First-principles data

With RPBE, we obtain for monoclinic FeCoNi2B4 (iron cobalt nickel boride) in Pm a near-Fermi-level density of states (DOS, window half-width ≈ 0.4 eV) of 0.394 states/eV per atom.

Calculations on cubic NbC with r2SCAN yield a near-Fermi-level density of states (DOS, window half-width ≈ 0.4 eV) of 0.353 states/eV per atom.

Calculations on a Ga(Si) center (next to 2 Si and 4 Ti) in monoclinic ordered Hf0.25Ti0.75Si2 in C2 (1 in 24) with MS2 yield a near-Fermi-level density of states (DOS, window half-width ≈ 0.4 eV) of 0.257 states/eV per atom.

With r2SCAN, we obtain for trigonal VMoS2Se2 in P3m1 a near-Fermi-level density of states (DOS, window half-width ≈ 0.4 eV) of 0.156 states/eV per atom, a DOS spin polarization near EF of -36.86 % and a maximum local spin moment of 0.947 μ_B.

Calculations on orthorhombic ZrTi2V2N5 (zirconium titanium vanadium nitride) in Immm with SCAN yield a near-Fermi-level density of states (DOS, window half-width ≈ 0.4 eV) of 0.594 states/eV per atom.

Calculations on a Li(Ga)^× center in cubic Li-Au-Ga compound Li2AuGa in F-43m (32-atom cell) with r2SCAN yield a near-Fermi-level density of states (DOS, window half-width ≈ 0.4 eV) of 0.280 states/eV per atom.

With PBEsol, we obtain for a V(Pt)^× center in cubic Pt in Fm-3m (27-atom cell) a near-Fermi-level density of states (DOS, window half-width ≈ 0.4 eV) of 1.445 states/eV per atom.

With r2SCAN, we obtain for a Zn(Al) center in CsCl-type NiAl (1 in 16) a near-Fermi-level density of states (DOS, window half-width ≈ 0.4 eV) of 0.443 states/eV per atom.

With r2SCAN, we obtain for a Ge(Al) center (next to 8 Al and 4 Mo) in tetragonal Nb-Mo-Al compound NbMoAl6 in P4/mmm (1 in 24) a near-Fermi-level density of states (DOS, window half-width ≈ 0.4 eV) of 0.360 states/eV per atom.

With r2SCAN+D3(BJ), we obtain for trigonal Ga2NP in P3m1 a near-Fermi-level density of states (DOS, window half-width ≈ 0.4 eV) of 0.056 states/eV per atom.

With SCAN, we obtain for a Li(Cu) center in tetragonal BaYCu2O5 (barium yttrium copper oxide) in P4/mmm (1 in 8) a near-Fermi-level density of states (DOS, window half-width ≈ 0.4 eV) of 0.413 states/eV per atom.

With r2SCAN, we obtain for a Hf(Ti) center (site 3 of 3) in tetragonal Ti-Nb-Ru compound Ti5NbRu6 in I4/mmm (20% Hf) a near-Fermi-level density of states (DOS, window half-width ≈ 0.4 eV) of 0.453 states/eV per atom.

Calculations on Pb substituting for Al (site 1 of 4) in TaTiAl8 in P2/m (1 in 32) with r2SCAN+SOC yield a near-Fermi-level density of states (DOS, window half-width ≈ 0.4 eV) of 0.471 states/eV per atom.

With PBE, we obtain for a Si(Ti)^× center in tetragonal TiNiSi2 (titanium nickel silicide) in P4/mmm (32-atom cell) a near-Fermi-level density of states (DOS, window half-width ≈ 0.4 eV) of 0.498 states/eV per atom.

With PBEsol, we obtain for In6PAs3Sb2 in Cm a near-Fermi-level density of states (DOS, window half-width ≈ 0.4 eV) of 0.352 states/eV per atom.

Calculations on rhombohedral ZrNb3C4 (zirconium niobium carbide) in R-3m with PBE yield a near-Fermi-level density of states (DOS, window half-width ≈ 0.4 eV) of 0.342 states/eV per atom.

With PBEsol, we obtain for a V(S)^× center in a sheet of NbS2 (niobium sulfide) (36-atom cell) a near-Fermi-level density of states (DOS, window half-width ≈ 0.4 eV) of 0.543 states/eV per atom.

Calculations on P substituting for As (next to 2 As, 2 Cr and 4 V) in VCrAs2 in Pmc21 (6.25% P) with PBEsol yield a near-Fermi-level density of states (DOS, window half-width ≈ 0.4 eV) of 0.804 states/eV per atom.

With PBE, we obtain for hexagonal PbSi2 (lead silicide) in P-6m2 a near-Fermi-level density of states (DOS, window half-width ≈ 0.4 eV) of 0.203 states/eV per atom.

Calculations on tetragonal SnCa2PBr3 in P4/mmm with PBEsol yield a near-Fermi-level density of states (DOS, window half-width ≈ 0.4 eV) of 0.111 states/eV per atom and a maximum zone-centre phonon frequency ω_max of the modelled cell of 213.3 cm⁻¹.

Calculations on hexagonal SrPtAs (strontium platinum arsenide) in P63/mmc with revPBE (remark: doubtful) yield a near-Fermi-level density of states (DOS, window half-width ≈ 0.4 eV) of 0.543 states/eV per atom.

Calculations on Bi substituting for Te (2-fold site) in Sb2STe2 in C2/m (8.33% Bi) with PBE+D3(BJ) (remark: doubtful: it relaxed to a cell whose proportions differ from the given one's by over 8%) yield a near-Fermi-level density of states (DOS, window half-width ≈ 0.4 eV) of 0.175 states/eV per atom.

With r2SCAN, we obtain for gamma-brass Cd8Au5 (remark: doubtful) a near-Fermi-level density of states (DOS, window half-width ≈ 0.4 eV) of 0.206 states/eV per atom.

Calculations on a Ni(Ru) center in tetragonal Ru-Pt-Co-Al compound RuPtCoAl3 in P4mm (1 in 4) with PBEsol yield a near-Fermi-level density of states (DOS, window half-width ≈ 0.4 eV) of 0.383 states/eV per atom and a maximum local spin moment of 0.487 μ_B.